When the gas-phase dissociative electron attachment e⁻ + HfCpF2 → HfCpF⁻ + F is calculated with B2GP-PLYP-D3(BJ)//ωB97X-D3(BJ) (remark: not checked against measurements), the thermochemical threshold Eth(0 K) is 6.17 eV.

We ran ωB97M-V//ωB97X-D3(BJ) on the gas-phase ion-pair formation e⁻ + Al(NEtMe)3 → Al(NEtMe)2⁻ + NEtMe⁺ (rearranged) + e⁻ (remark: not checked against measurements) and found that its thermochemical threshold Eth(0 K) is 7.92 eV.

We ran CCSD(T)//ωB97X-D3(BJ) on the gas-phase reaction e + NiCl₂(AsH₃) → NiCl(AsH₃) + Cl⁺ + 2e (remark: not checked against measurements) and found that its thermochemical threshold Eth(0 K) is 15.77 eV.

When the process e⁻ + Ga(NH₂)₃ → Ga(NH₂)₂ + NH₂⁻ (dissociative attachment, gas phase) is calculated with ωB97M-V//ωB97X-D3(BJ) (remark: not checked against measurements), the thermochemical threshold Eth(0 K) is 3.15 eV.